Compound; Symmetry; Functional; Result
Pb2BrClF2; P4mm; HSE06; "calculated least direct gap 4.02 eV; calculated band gap with spin-orbit coupling 3.65 eV"
Cu2MgGeTe4; I-42m; HSE06+D3; "calculated least direct gap 1.13 eV; calculated band gap with spin-orbit coupling 0.79 eV; density 5.61 g/cm³; energy above competing phases 31 meV/atom"
BiRbO2; C2/c; HSE06; calculated least direct gap 3.05 eV
ZnMgSeS; P3m1; HSE06; "calculated least direct gap 3.05 eV; density 3.62 g/cm³; energy above competing phases 19 meV/atom"